According to rev-vdW-DF2, a RbAuSeS₂(100) slab in C2/c, monoclinic (film thickness 9.1 Å) (remark: doubtful: the cells may differ in a second way, such as a distortion that only some of them made, so their differences needn't come from the stated change) has an E_vac − E_VBM of 4.94 eV. At the r²SCAN level, I at the Br position (IBr) in a sheet of C₃NH₅Br (1-in-4 replacement) (remark: doubtful) shows an E_vac − E_VBM of 6.73 eV. When HgSe (F-43m) is measured, the ionisation energy is 5.8 eV (photoelectric threshold). According to r²SCAN, a mercury selenide(100) slab in Pmn2₁, orthorhombic (film thickness 3.9 Å) has an E_vac − E_VBM of 5.26 eV. According to HSE, a nanosheet of NiBi₂F₈ in C2/m, monoclinic (1L) (remark: not the ground state) has an E_vac − E_VBM of 9.16 eV. At the vdW-DF3-opt2 level, the (010) surface of BaSrZnP2 in Cmc21 (8.3 Å film) shows an E_vac − E_VBM of 2.61 eV. At the GGA-PBEsol level, a NiTeO₄(110) slab in Imma, orthorhombic (film thickness 6.4 Å) (remark: not the ground state) shows an E_vac − E_VBM of 5.80 eV. According to r²SCAN, a NbSiC₂(100) slab in Pmn2₁, orthorhombic (film thickness 6.3 Å) has an E_vac − E_VBM of 4.29 eV. According to mBEEF, the (010) surface of CdHg2Zn2Te5 in R3m (4.5 Å film) has an E_vac − E_VBM of 5.60 eV.